Crystal & Space group & Case & Theory & Average volume per atom [Å³ per atom] \\
\hline
monoclinic Ag1 As1 Li2 S3 Se1 & #8 & -1.2% biaxial strain in the (100) plane & DFT (r2SCAN) & 21.2 \\
triclinic C$_{14}$H$_{18}$Br$_2$At$_2$N$_2$ & #2 & +1.5% uniaxial strain along [100] & hybrid DFT (HSE06) & 15.4 \\